Calculated properties

Compound	Space group	Case	Method	Remark	Result
Ga5 Hf1 Y2	I4mm	-	HSE06	-	density of states within about 0.2 eV of the Fermi level 0.329 states/eV per atom
SrAlGa4	P6/mmm	on the lattice of SrMgGa4	AM05	-	density of states within about 0.2 eV of the Fermi level 0.339 states/eV per atom
C3 Hf2 Ti1	I4/mmm	-	PBEsol	-	density of states within about 0.2 eV of the Fermi level 0.140 states/eV per atom; shear modulus (Hill average) 185.2 GPa; Young's modulus (Hill average) 445.4 GPa; elastic constant C11 494.0 GPa; elastic constant C12 147.3 GPa; elastic constant C13 105.2 GPa
In1 Mo3	P4/mmm	-	SCAN	-	density of states within about 0.2 eV of the Fermi level 0.591 states/eV per atom; mean Fermi velocity 3.471 10⁵ m/s
Lu1 Ru1 Zn2	I4/mmm	-	HSE06	-	density of states within about 0.2 eV of the Fermi level 0.289 states/eV per atom; mean Fermi velocity 7.713 10⁵ m/s
C1 Fe1 Mg1 Ni2	P4/mmm	-	LDA	-	density of states within about 0.2 eV of the Fermi level 0.556 states/eV per atom; largest spin moment on one atom 0.000 μB
Al1 Hf1 Ir2 Y1	I-4m2	-	AM05	-	density of states within about 0.2 eV of the Fermi level 0.674 states/eV per atom
As1 Bi1 Ga2	R3m	on the lattice of Ga2AsSb	PBEsol	-	density of states within about 0.2 eV of the Fermi level 0.099 states/eV per atom
VRu	P4/nmm	-	LDA	-	density of states within about 0.2 eV of the Fermi level 0.848 states/eV per atom; mean Fermi velocity 3.670 10⁵ m/s
Ta2VSiC4	P3m1	on the lattice of Ta2NbSiC4	r2SCAN	-	density of states within about 0.2 eV of the Fermi level 0.541 states/eV per atom
Co4 Ni1	Immm	+1.2% biaxial strain in the (100) plane	PBEsol	-	density of states within about 0.2 eV of the Fermi level 1.109 states/eV per atom; spin polarisation near the Fermi level -72.86 %; largest spin moment on one atom 1.705 μB; energy relative to the unstrained cell 4.325 meV/atom; mean in-plane stress, positive in tension 5.356 GPa
Bi1 N1 Y2	P4/nmm	-	r2SCAN	-	density of states within about 0.2 eV of the Fermi level 0.068 states/eV per atom; shear modulus (Hill average) 27.19 GPa; Young's modulus (Hill average) 72.90 GPa; elastic constant C11 121.4 GPa; elastic constant C12 114.0 GPa; elastic constant C13 24.47 GPa
Al4 As2 N1 P1	P-42m	+1% biaxial strain in the (001) plane	PBEsol	-	density of states within about 0.2 eV of the Fermi level 0.038 states/eV per atom; energy relative to the unstrained cell 1.555 meV/atom; mean in-plane stress, positive in tension 1.349 GPa
Al2 Mo1 Pt3	P4/mmm	on the lattice of MoRu3Al2	HSE06	-	density of states within about 0.2 eV of the Fermi level 0.358 states/eV per atom; spin polarisation near the Fermi level -1.73 %; largest spin moment on one atom 0.513 μB
C1 Hf2 Mo2 N3	P4/mmm	-	HSE06	-	density of states within about 0.2 eV of the Fermi level 0.464 states/eV per atom
Ba1 Cu2 Ni1	R3m	on the lattice of BaIr2Ni	PBEsol	-	density of states within about 0.2 eV of the Fermi level 0.581 states/eV per atom; mean Fermi velocity 4.697 10⁵ m/s; Drude plasma energy (mean over directions) 4.466 eV; Drude plasma energy (in the basal plane) 5.151 eV; Drude plasma energy (along c) 2.601 eV; resistivity times mean free path, ρλ (mean over directions) 14.00 10⁻¹⁶ Ω m²
MoN	Pm-3m	-	r2SCAN	-	density of states within about 0.2 eV of the Fermi level 0.362 states/eV per atom; Drude plasma energy (mean over directions) 5.306 eV; resistivity times mean free path, ρλ (mean over directions) 10.19 10⁻¹⁶ Ω m²
Zr4AsC2S	P-6m2	-	AM05	-	density of states within about 0.2 eV of the Fermi level 0.410 states/eV per atom
L21 HfPd<sub>2</sub>Sn	-	-1.6% biaxial strain in the (001) plane	PBEsol	-	density of states within about 0.2 eV of the Fermi level 0.398 states/eV per atom; mean Fermi velocity 5.131 10⁵ m/s; energy relative to the unstrained cell -1.060 meV/atom; mean in-plane stress, positive in tension 0.535 GPa
Cu1 Sn2	Fm-3m	-	rSCAN	doubtful	density of states within about 0.2 eV of the Fermi level 0.474 states/eV per atom; mean Fermi velocity 11.15 10⁵ m/s
ThCr2Si2-type LaNi<sub>2</sub>As<sub>2</sub>	-	-	r²SCAN-L	-	density of states within about 0.2 eV of the Fermi level 0.541 states/eV per atom
Cu3 Ge1 La2	Pmm2	on the lattice of La2Zn3Ge	HSE06	-	density of states within about 0.2 eV of the Fermi level 0.508 states/eV per atom
Mo1 Ta3 W2	P4/mmm	-	LDA	-	density of states within about 0.2 eV of the Fermi level 0.717 states/eV per atom
Cd1 Sn4 Te5	I4/m	-	HISS	-	density of states within about 0.2 eV of the Fermi level 0.069 states/eV per atom